Calculations on tetragonal Co<sub>4</sub>PtNi<sub>4</sub>(110) surface (space group #139) (21.2 Å slab) with r2SCAN+rVV10 (remark: doubtful: the run may have ended in a false, metastable or unconverged electronic or spin state) yield a WF of 4.87 eV.
With r2SCAN+rVV10+SOC, we obtain for the (11-20) surface of Hf2PbC (space group P63/mmc) (5.0 Å film) a WF of 3.59 eV.
Calculations on tetragonal Fe<sub>4</sub>Rh<sub>5</sub>Cu(101) surface (space group #123) (8.8 Å slab) with GGA-PBEsol yield a WF of 4.30 eV.
With HSE06, we obtain for the (110) surface of Sr4Mg3Zn2 (space group C2/m) (8.5 Å film) a WF of 2.60 eV.
Calculations on MnP-type PdSi(110) surface (space group #62) (8.7 Å slab) with GGA-PBEsol yield a WF of 4.65 eV.
With GGA-PBEsol, we obtain for tetragonal TiIrCoGe(100) surface (space group #119) (3.8 Å slab) a WF of 3.70 eV.
Calculations on trigonal CuZnTe<sub>2</sub>(11-20) surface (space group #156) (4.1 Å slab) with r2SCAN+rVV10 yield a WF of 5.47 eV.
With HSE06, we obtain for the (100) surface of HfTi2Ge2 (space group P4/mbm) (10.4 Å film) a WF of 3.97 eV.
Calculations on Y substituting for Zr in a sheet of ZrSnSe4 (1 in 4) with AM05 (remark: doubtful) yield a WF of 6.13 eV.
With GGA-PBEsol, we obtain for tetragonal NbFe<sub>4</sub>Pt<sub>5</sub>(101) surface (space group #123) (10.8 Å slab) a WF of 4.74 eV.
With GGA-PBEsol, we obtain for tetragonal Ir<sub>8</sub>Rh(100) surface (space group #139) (8.1 Å slab) a WF of 5.05 eV.
With r²SCAN, we obtain for tetragonal CrRu<sub>2</sub>Zn(110) surface (space group #123) (6.1 Å slab) a WF of 4.81 eV.
Calculations on the (10-10) surface of NbIr3 (space group P63/mmc) (9.6 Å film) with HSE06 yield a WF of 4.53 eV.
With r2SCAN+rVV10, we obtain for orthorhombic MgZrCo(001) surface (space group #63) (11.9 Å slab) a WF of 3.79 eV.
With GGA-PBEsol, we obtain for a film, in (11-20) orientation, of Mg<sub>4</sub>Pt<sub>2</sub>GaGe (approximately 11 Å thick, indexed in the ordered unit cell, with Cd on the outermost Mg sites) a WF of 4.51 eV.
With r2SCAN+rVV10, we obtain for the (010) surface of Ni3AgSn2Bi (space group Cm) (8.3 Å film) a WF of 4.48 eV.